Formula; Space group; System; Functional; Remark; Result
Cs2RbFe(CN)6; P2_1/c; (001)-oriented surface, terminated by N (out of CsN) over Cs (out of CsN) and C; r2SCAN meta-GGA; -; moment within spheres of topmost atoms (Fe) 0.87 μB
La3AgSiS7; P6_3; Ag_La; r2SCAN with HSE06 band edges; -; "unpaired electrons (charge 0) 0.00; unpaired electrons (charge -1) 1; unpaired electrons (charge -2) 0.00"
cesium lithium mercury sulfide CsLiHgS2; Cmme; La_Hg, in the growth that favours it most; r2SCAN+rVV10 with HSE06 band edges; -; "formation energy with Fermi level at valence band top (charge +1) 0.48 eV; formation energy with Fermi level at valence band top (charge 0) 3.05 eV; formation energy with Fermi level at valence band top (charge -1) 5.04 eV"
Sm2O2(CN2); P-3m1; N_O; r2SCAN with HSE06 band edges; -; "unpaired electrons (charge +3) 2; unpaired electrons (charge +2) 1; unpaired electrons (charge +1) 0.00; unpaired electrons (charge 0) 1; unpaired electrons (charge -1) 0.00"
Ag2SnTeSe2; Cmc2_1; F_Te; HSE06 hybrid DFT; -; "transition level above valence band (+1/-1) 0.34 eV; transition level below conduction band (+1/-1) 0.40 eV"
α-quartz SiO2; -; (C_Si + S_O) complex; PBE0; C_Si–S_O can rearrange into a lower defect; "transition level above valence band (+1/0) 2.40 eV; transition level above valence band (0/-1) 7.63 eV"
CdC4N2H4Cl2; C2/m; F on Cl's site, in equilibrium with the phases into which the crystal would decompose; r2SCAN+rVV10 with HSE06 band edges; further charges may be stable; formation energy with Fermi level at valence band top (charge 0) 0.40 eV
AgAlTe0.5S1.5; I-42d; random alloy; r2SCAN+rVV10; -; "mean nearest neighbour distances (Ag–Te) 2.77 Å; mean nearest neighbour distances (Ag–S) 2.57 Å; mean nearest neighbour distances (Al–Te) 2.58 Å; mean nearest neighbour distances (Al–S) 2.27 Å"
wurtzite GaN; P63mc; As on N's site next to interstitial Be; r2SCAN meta-GGA; the host may rearrange around As_N–Be_i(0); transition level above valence band (+2/0) 2.43 eV
hexagonal La2O3; -; vacancy-mediated germanium diffusion on the lanthanum sublattice, doubly negative; RPA+ on r2SCAN's orbitals; "The lowest form's or the saddle's largest moves, in the smaller cell and then in HSE06, add up to over 0.8 Å, so HSE06's value is less sure; this method missed its lab check"; migration barrier (within the (0 0 1) plane) 2.21 eV
triclinic CuWO4; -; V_Cu^0, Cu-rich; r2SCAN meta-GGA; -; "unrelaxed formation energy 4.71 eV; change of net moment 2.9 μB"
BiO(NO3); Pcca; Cl_O, site 4c at 0 0.51 0.25; HSE06 hybrid DFT; further charges may be stable; "transition level above valence band (+1/-1) 2.29 eV; transition level below conduction band (+1/-1) 1.81 eV"
CdGeAsP; I-42d; random alloy; HSE06 hybrid DFT; -; "calculated band gap with spin-orbit coupling 1.07 eV; calculated gap bowing 0.17 eV"
cubic SnWO4; -; (100)-oriented surface, terminated by O over O, from the bulk band edges; HSE06 hybrid DFT; -; ionization energy 7.85 eV
rutile SnO2; -; migration of the vanadium interstitial, net charge +4, unpaired electrons: 1; RPA+ on HSE06's orbitals; this method missed its lab check; migration barrier (along [0 0 1]) 0.70 eV
xenotime-type ScAsO4; -; (101)-oriented surface, terminated by Sc over 2 O, from the bulk band edges; HSE06 hybrid DFT; -; ionization energy 7.76 eV